* otherwise clean Si(001)-2×1, reaction AsH* → As* + H* (decomposition of an adsorbed fragment; the group's H moves to a surface Si atom that is two bonds from its site) bridging the two atoms of one dimer (Si and Si), 2.36 nm² cell: r2SCAN+rVV10 (remark: its electronic state is in doubt; the path was followed in a higher electronic state) change in the calculated reaction energy on including ZPE 0.01 eV
* otherwise adsorbate-free Si(001)-(2×1), reaction Br* + H* → HBr(g) (recombinative desorption) at facing atoms of two dimer rows (Ge-Br and Ge-H), A = 2.36 nm² per surface cell: r2SCAN+rVV10 (remark: a bare dimer is flat rather than buckled in some state; a state with two lone dangling bonds may have a lower, spin-polarized form) change in zero-point energy on reaction to the separated products -0.08 eV